We ran DFT-PBEsol on cubic zinc-blende ZnO with 16.7% of the cations substituted by Na and 16.7% by B (unstressed, disorder represented by a single Zn32Na8B8O48 quasirandom cell) (remark: not checked against measurements) and found that its a lattice parameter is 4.489 Å.
When a surface O atom (bonded to H and 2 Ti; 1.3 Å below the adsorbate-free surface's top heavy atom) beside intact adsorbed SiHCl3 on (001)-oriented anatase TiO2 after surface hydroxylation (4.7 × 10¹⁴ terminal OH groups/cm²) (surface concentration Γ = 0.78 nm⁻²) is calculated with HSE06 ΔSCF on r²SCAN+rVV10 geometries (remark: its lab check passed, but had no case like this; the real surface's full reconstruction is left out), the E_B(O 1s) (adsorbate-free surface E_vac = 0, calibrated to one experimental line) is 537.09 eV and the ΔE_B(O 1s) relative to the substrate line is 1.33 eV.
When a surface Zn atom (bonded to 2 O, and to 2 F of the adsorbate; 0.2 Å above the adsorbate-free surface's top heavy atom) beside intact adsorbed MoF6 on bare wurtzite ZnO(10-10) surface (surface concentration Γ = 0.75 nm⁻²) is calculated with HSE06 ΔSCF on r²SCAN+rVV10 geometries (remark: its lab check passed, but had no case like this; at best metastable, as a reacted form is lower; a bond of the surface opens), the ΔE_B(Zn 2p3/2) relative to the substrate line is 1.10 eV.
When N at a vacancy of Os near Os on Al's site in tetragonal Os2Al3 intermetallic [No. 139] (replacing one 2a Al atom) is calculated with DFT-r2SCAN (remark: it's magnetic in only some functionals), the Ω_rel (supercell size: 245 sites) is 2.7 Å^3, the shortest defect–Al distance is 1.81 Å and the Bader charge on the N point-defect atom is -2.64 e.
When an O atom (bonded to 2 In and 1 Ga; 2.67 Å from the defect) at an O vacancy with one H 2.9 Å away (charge -1; as H on metal; the missing O was bonded to 2 In, 1 Ga and 1 Zn; the metals nearest to the vacant site are Ga at 1.4 Å, In at 2.0 Å, In at 2.2 Å, Zn at 2.4 Å and Ga at 3.2 Å) in In-Ga-Zn oxide (amorphous, 3:1:1 metal atomic ratio) is calculated with LAK on r²SCAN geometries (remark: such values missed their lab check; a learned potential made the glass; the structure isn't a minimum in HSE06; it may ionize in a larger cell; metals trap two of the electrons, and in HSE06 such forms are almost never as stable as charge +1), the ¹⁷O quadrupolar coupling constant C_Q is 2.40 MHz.
We ran r²SCAN+rVV10 on ZrO2:V,N (P21/c monoclinic) with 6.25% cation-site V and 3.12% anion-site N (unstressed, disorder represented by a single Zr30V2O62N2 quasirandom cell) (remark: not checked against measurements) and found that its ΔE vs. Pca2_1 is -35.5 meV per formula unit.
When polar orthorhombic (Pca21) HfO2 with Sc on 6.25% of the cation sites and compensating vacancies on 1.56% of the O sites ((111) film at -2% biaxial strain, one quasi-random Hf30Sc2O63 cell, uniform polarization reversal with oxygen crossing the cation planes, through Pbcm) is calculated with DFT (LDA) (remark: the same calculation in r2SCAN+rVV10 missed its lab check; real films switch at far lower fields), the forward intrinsic coercive field (maximum-slope estimate from the switching path) is 20.2 MV/cm and the homogeneous-switching coercive field from the path's steepest slope, backward is 21.6 MV/cm.
We ran RPBE//rev-vdW-DF2 on CH3N(CH)CH2CH2N(CH3)CH3(a) → CH3N(CH3)CH2CH2NCH3(a) + CH(a) at the Al-terminated Ni2Al3(10-11) surface and found that its activation barrier relative to the adsorbed reactant is 0.82 eV.